Computed values

formula; case; method; remark; result
the reaction CH3CCH* → CH3CC* + H* on Ru(10-15); -; optB88-vdW//rev-vdW-DF2; the same calculation in rev-vdW-DF2 missed its lab check; "activation barrier from the adsorbed reactant 0.15 eV; energy of the transition state relative to the gas-phase reactant -2.88 eV"
reaction Al(acac)(CH3)* → Al(acac)* + CH3* on Mo(110); acac: acetylacetonate; optB88-vdW//rev-vdW-DF2; the same calculation in rev-vdW-DF2 missed its lab check; activation barrier from the adsorbed reactant 1.10 eV